DFT results

Ca<sub>2</sub>LaAu in Pnma
functional: r2SCAN
La atomic magnetic moment μ(La): 0.05 μB